Simulation summary

SrNi2Al9 (P6/mmm, No. 191); r2SCAN meta-GGA; lattice constant a: 7.867 angstrom; c: 3.918 angstrom
Ga5Al3As8 (P-4m2, No. 115), Te_As center (next to 1 Al and 3 Ga), 1 in 32; r2SCAN meta-GGA; lattice constant a: 8.058 angstrom; c: 5.693 angstrom; average distance from the dopant site to its 4 nearest neighbors: 2.698 angstrom; relative variation of the volume per atom: 1.312 %
Rb2LiInF6 (Fm-3m, No. 225), Ba_Rb center, 1 in 8; r2SCAN meta-GGA; lattice constant a: 8.420 angstrom; average distance from the dopant site to its 12 nearest neighbors: 2.861 angstrom; relative variation of the volume per atom: 1.384 %
Y2NiZnO6 (R-3, No. 148), Cd_Zn center, 1 in 4; r2SCAN meta-GGA; lattice constant a: 5.453 angstrom; c: 12.92 angstrom; average distance from the dopant site to its 6 nearest neighbors: 2.210 angstrom; relative variation of the volume per atom: 3.737 %